DFT results

Q: What does rSCAN give for the (110) surface plane of tetragonal SrCaPCl (P4/mmm) (slab thickness = 15.2 Å)?
A: The electron affinity is 2.57 eV.